Computed values

formula & space group & system & method & highest spin magnetic moment among all atomic sites [μB] \\
\hline
FeRaLiF$_{6}$ (11$\bar{2}$0) surface & P312 & film thickness 5.3 Å & DFT-HSE06 & 4.188 \\